Compound; Symmetry; System; Theory; Remark; Substitutional energy [eV]
Be2H4BNO3F2; R3; Sn atom occupying a B lattice site (SnB), site fraction 1/4; rVV10; -; 5.23
TiZrCN; R3m; O atom occupying a N lattice site (ON), site fraction 1/7; DFT (PBEsol); -; -1.90
Sr2ZnNSb; P21/m; Cd substituting for Zn, 1 in 8; HSE06 hybrid DFT; doubtful: it includes the strain energy of another functional's geometry; 0.73
TaB2; P-3m1; Cu atom occupying a Ta lattice site (CuTa), site fraction 1/18; PET-OMat-S (machine-learned potential); -; 2.37
LaPd2Al4Si; P4/nmm; Cu substituting for Si, 1 in 4; r2SCAN meta-GGA; doubtful; 1.21
delafossite CuInO2; R-3m; Zr substituting for Cu, 1 in 13; HSE06 hybrid DFT; doubtful: it includes the strain energy of another functional's geometry; 0.22
ZnTe; F-43m; C atom occupying a Zn lattice site (CZn), site fraction 1/16; r2SCAN+D3(BJ)-ATM; -; 5.74
Mg2CdZnS4; I-42m; Cu atom occupying a Cd lattice site (CuCd), site fraction 1/4; HSE06 hybrid DFT; doubtful: it includes the strain energy of another functional's geometry; 1.77